Calculated properties

HSE12s run on Mg5Ag2Zn (Pbam), Cu_Zn, substituted fraction x = 1/4 finished: density of states within about 0.4 eV of the Fermi level = 0.255 states/eV per atom
HSEsol run on GaAl3BAs5 (R3m), (11-20) slab, 7.8-Å-thick slab (remark: doubtful: it includes the strain energy of another functional's geometry) finished: surface energy = 0.71 J/m2
PET-OMat-S (machine-learned potential) run on ZnWO4 (P2_1/c), (010) slab, 4.7-Å-thick slab finished: surface energy = 0.37 J/m2
SevenNet-0 (machine-learned potential) run on FePd6Au5 (Cmmm), (010) surface, 17.9 Å film finished: surface energy = 1.05 J/m2